Crystal & Space group & Case & Method & Remark & Result & experimental value \\
\hline
Sm2O2Te & I4/mmm & neutral O vacancy & r²SCAN & 4f moments left out & change of the net moment by a vacancy 0.00 μB & - \\
CdAs2 & I4_122, no. 98 & - & r²SCAN+rVV10 & - & elongation of the equilibrium shape 1.15; flatness of the equilibrium shape 1; mean surface energy of the equilibrium shape 0.674 J/m²; formation energy of a 5 nm particle 0.000 eV per atom; sphericity of the equilibrium shape 0.95 & - \\
Ni2TiSi & P63/mmc & (0001) surface & RPBE & - & adsorption energy of H by RPBE -0.72 eV & - \\
rock-salt MgSe & Fm-3m & - & HSE & - & theoretical band gap 2.66 eV & MgSe (zincblende, F-43m): band gap = 4.0 eV \\